DFT results

When Sb substituting for Bi in BiBO3 in P21/c (1 in 8) is calculated with HSE06, the calculated maximum gap around the Fermi energy is 4.385 eV and the calculated HOMO-LUMO energy gap ΔE_HL is 4.385 eV.
We ran PET-OMat-S (machine-learned potential) on MnNi6Ga in P-6m2 and found that its formation energy per atom is -0.18 eV per atom.
We ran r2SCAN on Ca3S5O in Imm2 (remark: doubtful: the cell and its end members may not have kept one structure) and found that its mixing energy relative to CaO2 and CaS2 in the Immm structure is -7.325 meV/atom.
When palladium-site gold (site 3 of 5) in CuPd2Sn in Pmmm (doped with 6.25% gold) is calculated with r2SCAN, the lattice constant a is 3.975 angstrom, the b is 7.841 angstrom, the c is 7.960 angstrom, the average distance from the impurity site to the 12 nearest atoms is 2.847 angstrom and the change in average atomic volume is 0.689 %.
When Br6Li2Th in P-31m is calculated with MACE-MPA-0+D3(BJ) (machine-learned potential), the bulk modulus B is 15 GPa.
We ran LDA on the CFeGe2MnSc2(010) surface in Cm (film 5.5 angstroms in thickness) and found that its N(E) within ~0.2 eV of E_F is 0.858 states/eV per atom, its spin polarisation near the Fermi level is -7.72 % and its maximum atom-resolved spin moment is 1.972 μ_B.
When a neutral Mo-on-Ge antisite (site 3 of 3) in Mo4Ge3Si5 in P4mm (48-atom cell, from the pure elements) is calculated with r2SCAN+D3(BJ)-ATM, the energy of formation is 2.75 eV.
We ran LDA on the Al2Rh(10-10) surface in P-62m (film 18.4 angstroms in thickness) and found that its calculated energy gap is 0.00 eV.